{"formula": "monoclinic Ag2GeO6Sc2", "sg": "C2/m, monoclinic", "case": "at 300 kelvin", "xc": "r2SCAN", "lattice thermal conductivity within one 100 nm grain (a) [W/(m K)]": 7.4, "lattice thermal conductivity within one 100 nm grain (b) [W/(m K)]": 6.8, "lattice thermal conductivity within one 100 nm grain (c) [W/(m K)]": 8.4}
{"formula": "PtGe2Te2Se2", "sg": "C2/m", "xc": "r2SCAN+SOC", "remark": "The undoped crystal's own electrons and holes change the coefficient by 10 μV/K or more up to 10¹⁸ per cm³ at 300 K, up to 10¹⁹ at 600 K and up to 10²⁰ at 900 K, and the second set's often at heavier doping and lower temperature too. Those values, of which some even have their sign reversed, hang on the gap, and on giving electrons and holes the same relaxation time. r2SCAN usually makes a gap too narrow. HSE06 gives these bands a gap of 0.40 eV", "undoped carriers of each sign (300 K) [per cm³]": 4.1e+17, "undoped carriers of each sign (600 K) [per cm³]": 7.1e+18, "undoped carriers of each sign (900 K) [per cm³]": 3.3e+19}
{"formula": "rhombohedral Ca3Ni7Zn2", "sg": "R-3m, rhombohedral", "xc": "r2SCAN", "resistivity rise at 300 K [% per K]": 0.36, "resistivity at 77 K [μΩ cm]": 5.1, "resistivity of 8nm wire along best of three axes at 300 K [μΩ cm]": 48, "current weighted mean free path at 300 K [nm]": 5.8, "Drude lifetime at 300 K [fs]": 19, "electronic thermal conductivity by Wiedemann Franz at 300 K [W/(m K)]": 21}
{"formula": "orthorhombic BaP10", "sg": "Cmc2_1, orthorhombic", "xc": "r2SCAN", "strongest Raman line [cm-1]": 382, "strongest Raman line percent of area": 19, "strongest Raman line efficiency [×10⁻⁹ per cm per sr]": 2700, "total Raman efficiency [×10⁻⁹ per cm per sr]": 15000, "mean electronic permittivity": 8.72}